Simulation summary

compound  symmetry  case  theory  remark  surface energy γ [J m⁻²]
CdAlSbS  Pna2_1  (010)-oriented surface  DFT (r2SCAN)  -  0.42
Sc2Au2Sn  P4/mbm  (211) surface  DFT (r2SCAN)  -  1.17
Cs2Te2  Pbam  (010)-oriented surface  DFT (r2SCAN)  -  0.13
Zr3RhS  Cmcm  (021) surface  DFT (r2SCAN)  -  1.70
Ta4SiC2  P63/mmc  (10-12) surface  DFT (r2SCAN)  -  2.74
BaLaAlO4  P2_12_12_1  (010)-oriented surface  DFT (r2SCAN)  -  1.10
Y4ThPd15  P4/mmm  (113)-oriented surface  DFT (r2SCAN)  -  1.62
Hf3Te2  I4/mmm  (001) surface  optB86b-vdW  -  0.25
CuBSeS  Cc  (20-1)-oriented surface  DFT (r2SCAN)  -  0.32
Ti7Re(CO3)16  P-1  (1-10) surface  DFT (r2SCAN)  -  0.72
Mg8NbPd40Sb7  I4/mmm  (101)-oriented surface  DFT (r2SCAN)  -  1.25
Sr5La6Nb4O24  C2/c  (22-1)-oriented surface  DFT (r2SCAN)  -  1.04
A15 V3Ge  Pm-3n  (111) surface  DFT (r2SCAN)  -  2.36
Cu16Zn8Ge8OS31  Cm  (20-1)-oriented surface  DFT (r2SCAN)  may be polar  0.58
La2RhAu  P2_1/m  (10-1)-oriented surface  DFT (r2SCAN)  -  0.86
Mg13In3  Amm2  (010)-oriented surface  DFT (r2SCAN)  -  0.55